Formula & Space group & Case & Method & Volume [Å³/atom] \\
\hline
MgPtSn2 & I4/mmm & - & r2SCAN & 23.6 \\
TiGe & Cmcm & - & r2SCAN & 16.0 \\
BiV3O6 & Cc & - & r²SCAN+U+rVV10 & 11.3 \\
Mg$_6$IrO$_8$ & Fm$\bar{3}$m & - & r2SCAN & 10.1 \\
LaNi2NO5 & P-1 & - & r²SCAN+U & 12.6 \\
Hf2O3 & P-4m2 & no spin & r2SCAN & 11.0 \\
LiCaSbS & P4/nmm & - & r2SCAN & 22.2 \\
BaV$_3$NS$_4$ & Cm & - & r2SCAN & 19.2 \\
Mg3Si2S6 & P-31c & - & r²SCAN+rVV10 & 19.6 \\
Lu$_2$NiO$_4$ & Cmc2$_1$ & - & r²SCAN+U & 11.7 \\
Al$_{3}$BiO$_{6}$ & C2/c, no. 15 & - & r²SCAN+rVV10 & 11.1 \\
Cu$_4$Hf$_3$O$_8$ & R$\bar{3}$m & nonmagnetic calculation & r2SCAN & 13.9 \\
VMoF$_8$ & P2$_1$/c & - & r²SCAN+U+rVV10 & 13.9 \\
SrSnO & P21/m & - & r2SCAN & 24.0 \\
Ba$_5$Ti$_2$Re$_2$O$_{13}$ & Cmcm & - & HSE06 & 13.7 \\
AgCo2O4 & Pbcm & - & r²SCAN+U & 12.0 \\
ZrWO$_5$ & Pbcm & - & r²SCAN+rVV10 & 12.7 \\
Mg3ZnS4 & P-43m & - & r2SCAN & 21.9 \\
In$_2$SnO$_5$ & P1 & - & r²SCAN+rVV10 & 12.3 \\
TmFePd6 & P4/mmm & - & r2SCAN & 15.5 \\
PaNiSn & F$\bar{4}$3m & - & r2SCAN & 21.9 \\
half-Heusler MgNiSb & F-43m & - & r2SCAN & 18.3 \\
Cu$_4$HfO$_4$ & P4/mmm & - & r2SCAN & 12.0 \\
CeCrCoB6 & Imm2 & - & r2SCAN & 9.1 \\